| compound | space group | method | remark | maximum zone-center phonon frequency (no LO-TO splitting) [cm^-1] |
|---|---|---|---|---|
| HfTiTe4 (hafnium titanium telluride) | Imma | PET-OMAD-S (machine-learned potential) | without LO-TO splitting | 237 |
| MgCd4O5 | I-4 | DFT (PBEsol) | without LO-TO splitting | 512 |